Calculated properties

When YHF [F4̄3m, No. 216] (8 GPa) is calculated with DFT (PBE), the volume is 12.2 Å³/atom.
We ran r2SCAN meta-GGA on ordered Sn₀.₃₇₅Ge₀.₆₂₅ [Pmm2, No. 25] and found that its near-Fermi-level density of states (DOS, window half-width ≈ 0.2 eV) is 0.046 states/eV per atom.
When La₂O₃ (lanthana) [P6/mmm, No. 191] is calculated with DFT (PBE), the lowest Γ-point phonon frequency excluding acoustic modes (imaginary reported as negative) is 61.83 cm-1 and the one-third of the trace of the high-frequency dielectric tensor is 3.675. Experiment gives La2O3 (P-3m1) an electronic permittivity of 4 (refractive index squared).
We ran MACE-MPA-0 (machine-learned potential) on cubic BTO [Pm3̄m, No. 221] (3 GPa) and found that its bulk modulus is 186 GPa. In experiments on BaTiO3 (cubic perovskite, Pm-3m) at ambient pressure, the bulk modulus is 200 GPa.
We ran PET-MAD-S 1.6 (machine-learned potential) on Sn₃P₄ [P6₃/m, No. 176] and found that its c44 is 16.19 GPa.
When Al₂In₂BAs₅ [Cm, No. 8] (-1% biaxial strain parallel to (001)) is calculated with HSE06@PBE, the calculated smallest direct gap is 1.071 eV.
When TiZrBa₂O₆ [P4/mmm, No. 123] (uniaxial ε_[001] = +2.4%, ε_⊥ = 0) is calculated with DFT (PBEsol), the ΔE vs. the undeformed cell is 7.038 meV per atom and the uniaxial normal stress (compression negative) is 6.782 GPa.
When Mo₂Al₃ [Fmmm, No. 69] is calculated with DFT (PBEsol), the density is 5.827 g/cm3, the average nearest-neighbor distance ⟨d_NN⟩ is 2.664 Å, the lattice parameter along the a axis is 3.218 Å, the unit-cell edge length b is 4.430 Å, the lattice constant c is 21.82 Å and the avg. NN distance at the Al site (8 neighbors) is 2.738 Å.
When AuPd [R3̄m, No. 166] (+1.2% biaxial strain parallel to (101̄0)) is calculated with DFT (PBE), the near-Fermi-level density of states (DOS, window half-width ≈ 0.2 eV) is 0.678 states/eV per atom, the Fermi-surface average of v_F is 4.943 10⁵ m/s, the ΔE vs. the undeformed cell is 2.520 meV per atom and the average in-plane stress (tensile positive) is 2.174 GPa.
We ran r2SCAN meta-GGA on MoVTaC₃ [P3m1, No. 156] and found that its formation enthalpy is -0.39 eV/atom.
When CuPr₂S₄ [I4/mmm, No. 139] is calculated with SevenNet-0 (machine-learned potential), the volume is 21.5 Å³/atom.
We ran vdW-DF-cx on ordered Hf₀.₅Ti₀.₅N [P4/mmm, No. 123] and found that its lowest Γ-point phonon frequency excluding acoustic modes (imaginary reported as negative) is 200.0 cm-1.
We ran DFT-LDA on Hf₅Sc [P6̄2m, No. 189] (1 GPa) and found that its near-Fermi-level density of states (DOS, window half-width ≈ 0.2 eV) is 0.675 states/eV per atom.
We ran DFT (PBEsol) on MoTi₃ZrN₅ [R3m, No. 160] (-1.6% biaxial strain parallel to (0001)) and found that its volume is 9.7 Å³/atom.
When CoSO₄ (cobalt(II) sulfate) [Cmcm, No. 63] (under biaxial strain of +2.4% in the (100) plane, other dimensions fixed) is calculated with SevenNet-0 (machine-learned potential), the ΔE vs. the undeformed cell is 4.203 meV per atom and the average in-plane stress (tensile positive) is 2.361 GPa.
We ran PBE+D3(BJ) on Al2AsSb [P-4m2] (+1% uniaxial strain along [110]) and found that its calculated smallest direct gap is 0.674 eV.
When ordered Cd₀.₅Zn₀.₅Te [P4̄m2, No. 115] is calculated with SCAN, the calculated smallest direct gap is 1.158 eV.
When As₂GaN₃ [Pm, No. 6] is calculated with DFT (PBEsol), the avg. NN distance at the As site (4 neighbors) is 2.164 Å.
When ordered Hf₀.₅Zr₀.₅N [P6̄m2, No. 187] is calculated with PET-OMat-S (machine-learned potential) (remark: without LO-TO splitting), the highest-frequency Γ mode without LO–TO splitting is 625 cm-1.
We ran DFT (PBEsol) on AlGa₃In₂Sb₆ [Pmm2, No. 25] (+2.4% biaxial strain parallel to (100)) (remark: doubtful) and found that its ΔE vs. the undeformed cell is 9.722 meV per atom.
We ran SCAN on FeCo [Cmmm, No. 65] and found that its net magnetic moment μ is 2.33 μB per atom. Measurements on FeCo (ordered CsCl type, Pm-3m) find a saturation moment per atom of 2.5 μB (298 K, atomically ordered, approximate value).
We ran PBE0@PBE on ordered Mg₂Si₀.₅Ge₀.₅ [R3̄m, No. 166] (-0.8% biaxial strain parallel to (0001)) and found that its calculated bandgap energy is 1.20 eV.
When HfPtSe2Te2 [P2/m] (at 4 GPa) is calculated with r2SCAN+D3(BJ), the lattice parameter along the a axis is 6.176 Å, the unit-cell edge length b is 3.770 Å, the lattice constant c is 6.552 Å, the density is 9.079 g/cm3, the average nearest-neighbor distance ⟨d_NN⟩ is 2.617 Å and the minimum first-shell coordination distance d_min of Se is 2.554 Å.
We ran DFT-LDA on Ru₂AsTe [Pmm2, No. 25] (remark: without LO-TO splitting) and found that its highest-frequency Γ mode without LO–TO splitting is 278 cm-1.